Simulation summary

Compound & Case & Functional & Remark & Result \\
\hline
the reaction Al(CH3)2* + RuCl2(CO)3* → Al(CH3)2Cl* + RuCl(CO)3* on Al/Ru-terminated RuAl(110) & - & r²SCAN+rVV10//rev-vdW-DF2 & this method puts whole depositions too far uphill; the slab's lower magnetic state isn't used & ΔE_r (each adsorbed species calculated separately) -0.76 eV \\
CH₃(ads) → CH₂(ads) + H(ads) on CoSi₂(110) with mixed Co/Si termination & - & optB88-vdW//rev-vdW-DF2 & not checked against measurements & ΔE_r (each adsorbed species calculated separately) -0.01 eV \\
the reaction AlHBr2* → AlBr2* + H* on Al-terminated D023-ZrAl3(110) & - & RPBE//rev-vdW-DF2 & this method puts whole depositions too far uphill & ΔE_r (each adsorbed species calculated separately) 0.12 eV \\
OC(O)CFO* dissociation to CFC(O)O* + O* at the (100) surface of iridium & - & RPBE//rev-vdW-DF2 & not checked against measurements & ΔE_r (each adsorbed species calculated separately) 0.12 eV \\
SiH₄(ads) → SiH₃(ads) + H(ads) on MoSi₂(112) (tetragonal, Si termination, Cl precoverage 4.8 nm⁻²) & 1.24 nm² surface supercell & rev-vdW-DF2 & not checked against measurements; the surface itself rearranges; the layer rearranges into a higher form than its reference, and a lower one may exist & ΔE_r (each adsorbed species calculated separately) -0.31 eV \\
SiH₂I₂(ads) → SiH₂I(ads) + I(ads) on Si-terminated NiSi₂(111), CH₂CHCH₂-precovered at 5.2 nm⁻² & 1.15 nm² surface supercell & optB88-vdW//rev-vdW-DF2 & not checked against measurements; the surface itself rearranges; the layer has a lower arrangement that the search missed; the search may have missed a lower arrangement of the layer & ΔE_r (each adsorbed species calculated separately) -0.03 eV \\
the reaction Rh(cyclo[CCHCHCHCH])(C2H4)2* → Rh(C2H4)2* + cyclo[CCHCHCHCH]* on Rh(100) & - & r²SCAN+rVV10//rev-vdW-DF2 & this method puts whole depositions too far uphill; an adsorbate's ring lies on the surface, and has nearly left its metal & ΔE_r (each adsorbed species calculated separately) 0.14 eV \\
reaction Sc(Me-amd)2* + H* → Sc(Me-amd)* + HMe-amd* on Sc/Si-terminated ScSi(010) (axes c < a < b) & HMe-amd: N,N'-dimethylacetamidine, Me-amd: N,N'-dimethylacetamidinate & r²SCAN+rVV10//rev-vdW-DF2 & this method puts whole depositions too far uphill & ΔE_r (each adsorbed species calculated separately) 2.53 eV \\
HCOOH* → HCO* + OH* on CH₂CHCH₂/Mo(110) (CH₂CHCH₂ precoverage = 2.7 nm⁻²) & 1.12 nm² surface supercell & RPBE//rev-vdW-DF2 & not checked against measurements & ΔE_r (each adsorbed species calculated separately) -1.41 eV \\
amorphous MgSiO3 & reaction Si-O + H2 → Si-H + H-O of one molecule with one Si-O bond, at one 1.65 Å bond picked for a low transition state, with the attacked Si bonded to 4 O, and the leaving O to 1 Si and 2 Mg at angles of 93° and 113° to the bond & rev-vdW-DF2 on r²SCAN+rVV10 geometries & the same calculation in r2SCAN+rVV10 missed its lab check on reaction energies; a learned potential made the glass; other bonds change too; the search is unsure in glasses with a metal & energy of the product minus that of the free molecule plus the empty glass 1.14 eV \\
surface reaction CH₂CH_ads → CH₂_ads + CH_ads on NiAl(100), Al termination & - & optB88-vdW//rev-vdW-DF2 & not checked against measurements & ΔE_r (each adsorbed species calculated separately) -0.57 eV \\
clean Si0.75Ge0.25(001)-2×1, strained to the lattice of Si (−1.0%) & reaction Ga (adatom) + Si (top layer) → Ga (top layer) + Si (adatom) (an adatom's exchange into the top layer), 2.36 nm² cell & HSE06-D3(BJ)//r²SCAN+rVV10 & not checked against measurements; a bare dimer is flat rather than buckled in some state; one random arrangement of the alloy & reaction energy (ΔE_rxn) 0.59 eV \\
(101) surface of α-cristobalite SiO₂ with 4.9 Q³ silanols per nm² & reaction O-SiH3* + OH → O-SiH2(OH)* + H (ligand's substitution by a radical; following O-H* + SiH3(NiPr2) → O-SiH3* + HNiPr2; the grafted Si is bonded to one O of the surface), 1.63 nm² surface cell & RPBE//r²SCAN+rVV10 & not checked against measurements & energy of the separated products relative to the separated reactants -1.70 eV; ΔE (separated reactants → adsorbed products, before desorption) -1.61 eV; E_des of the gas-phase product -0.09 eV \\
bare (101̄0) surface of GaN & etch step (*N)2(*NH)GaBr → the surface without it + GaBr(g) (GaBr leaving; once the site has reacted with 1 HBr), 0.99 nm² supercell & rev-vdW-DF2//r²SCAN+rVV10 & not checked against measurements & ΔE_rxn (to separated products) 5.95 eV; desorption energy E_des of the volatile product 2.79 eV \\
elementary step Mo(NH)(PF₃)₂* → Mo(NH)(PF₃)* + PF₃* on the Mo/N termination of β-Mo₂N(001) & - & rev-vdW-DF2 & this method puts whole depositions too far uphill & ΔE_r (each adsorbed species calculated separately) 0.01 eV \\
hydroxylated (1̄11)-oriented monoclinic HfO₂ bearing 2.3 terminal hydroxyls and 2.3 bridging hydroxyls (OH) per nm² & etch step HF(g) → F (on 1 Hf) + H (on 1 O), with the surface's H-O formed, and O-H parted (HF splitting its H-F bond, starting over Hf and O), surface unit cell of 1.31 nm² & rev-vdW-DF2//r²SCAN+rVV10 & not checked against measurements & reaction energy from the separated reactants to the product -1.57 eV \\
cleavage of adsorbed Si₃H₈ to adsorbed SiH₃SiH₂SiH₂ plus adsorbed H on Ru/Si-terminated CsCl-type RuSi(110) precovered to 2.1 tmm per nm² & 0.97 nm² cell, tmm: trimethylenemethane & optB88-vdW//rev-vdW-DF2 & not checked against measurements; an adsorbate has partly split; it may split as it lands; the surface itself rearranges & ΔE_r (each adsorbed species calculated separately) -0.26 eV \\
(2×1)-reconstructed Si(100) carrying one F on every dimer atom & etch step (*Si)2(*SiF)CF + F(g) → (*Si)2CF2 + *SiF• (F• breaking the C-Si dimer bond, from the C side; C in place of the reacting Si atom), surface unit cell of 1.18 nm² & rev-vdW-DF2//r²SCAN+rVV10 & not checked against measurements & E_rxn at the lowest-energy site found, separated reactants → product -2.79 eV \\
H/Ge(100)-(2×1) with H-Ge-Ge-H dimers & etch step (*Ge)2GeCl2 → the surface without it + GeCl2(g) (GeCl2 leaving; once the site has reacted with 1 HCl), 1.28 nm² supercell & HSE06-D3(BJ)//r²SCAN+rVV10 & not checked against measurements & reaction energy to the adsorbed products, before desorption 2.06 eV \\
H-covered Si(110) surface, apart from the reacting sites & reaction CH3* + H* → CH4(g) (recombinative desorption) at two top atoms that face each other across a trough (Ge-CH3 and Ge-H), surface cell area 1.25 nm² & RPBE//r²SCAN+rVV10 & not checked against measurements; a state with two lone dangling bonds may have a lower, spin-polarized form & ΔE_rxn (separated products) 0.75 eV; reaction energy to the adsorbed products, before desorption 0.81 eV; desorption energy of the gas-phase product -0.05 eV \\
AlH(CH₃)₂(ads) → AlH(CH₃)(ads) + CH₃(ads) on Al-terminated CuAl₂(001) (θ phase) precovered with 2.2×10¹⁴ dmap per cm² & 1.83 nm² cell, dmap: 1-dimethylamino-2-propoxide & optB88-vdW//rev-vdW-DF2 & this method puts whole depositions too far uphill; the layer rearranges into a higher form than its reference, and a lower one may exist; the surface itself rearranges & ΔE_r (each adsorbed species calculated separately) -0.16 eV \\
Ni(111) with 1.2 I per nm² on its terrace & etch step *Ni + *I → NiI(g) (the Ni is an adatom, and takes I from the terrace), 0.83 nm² cell & rev-vdW-DF2//r²SCAN+rVV10 & not checked against measurements; its electronic state is in doubt; the open-shell product is less sure & reaction energy including product desorption 3.65 eV; desorption energy of the volatile product 3.65 eV; desorption energy of the gaseous product from its lowest adsorbed form found 3.76 eV \\
CH₃CH₂I* → C₂H₅* + I* step on an Ru(0001) slab with 3.1 Me-amd per nm² already adsorbed & 1.59 nm² cell, Me-amd: N,N'-dimethylacetamidinate & RPBE//rev-vdW-DF2 & not checked against measurements & ΔE_r (each adsorbed species calculated separately) -1.04 eV \\
5-coordinate surface site on α-AlF₃(011̄2) & ligand transfer F* + SOCl2 → Cl* + SOFCl, which hands Cl to a top Al atom (originally bonded to 5 F), surface unit cell of 1.92 nm² & RPBE//r²SCAN+rVV10 & not checked against measurements; the ligand ends on another atom & net reaction energy including product desorption, relative to the separated reactants 0.43 eV; desorption energy of the volatile product -0.51 eV \\